Calculated properties

AsCrS4 (space group C2/m, No. 12), C2 starting geometry
functional: PBEsol+SOC
remark: doubtful: it includes the strain energy of another functional's geometry
total energy with respect to the C2/m structure (form 1): 0.020 meV per atom

MoNbSSe5W (space group Cm, No. 8), (001) plane strained biaxially by +2.4%
functional: GFN1-xTB (tight binding)
calculated bandgap energy: 0.00 eV

Co2Nb (space group P63/mmc, No. 194)
functional: PBEsol+SOC
N(E) within ~0.4 eV of EF: 1.474 states/eV per atom
largest local magnetic moment (spin contribution): 0.527 Bohr magnetons
maximum absolute local orbital moment: 0.037 Bohr magnetons

SiSn (space group P4122, No. 91), under +1.8% shear between [100] and [001]
functional: SG4
calculated bandgap energy: 0.00 eV